First-principles data

| compound | symmetry | method | result |
|---|---|---|---|
| orthorhombic CaIrZnGa | Cmc2₁ | r²SCAN | mean Bader basin volume (Ca) 13.8 Å³; mean Bader basin volume (Ir) 26.1 Å³; mean Bader basin volume (Zn) 17.6 Å³; mean Bader basin volume (Ga) 18.9 Å³ |
| hexagonal Zr₆CuIn₂ | P-62m | r²SCAN | mean Bader basin volume (Zr) 19.5 Å³; mean Bader basin volume (Cu) 22.2 Å³; mean Bader basin volume (In) 28.8 Å³ |
| monoclinic Ti₂₀Al₃Si₉ | Pm | r²SCAN | mean Bader basin volume (Ti) 12.0 Å³; mean Bader basin volume (Al) 20.5 Å³; mean Bader basin volume (Si) 22.5 Å³ |
| Ti4Pd3Zn2 | P-3m1 | r²SCAN | mean Bader basin volume (Ti) 11.0 Å³; mean Bader basin volume (Pd) 21.1 Å³; mean Bader basin volume (Zn) 15.9 Å³ |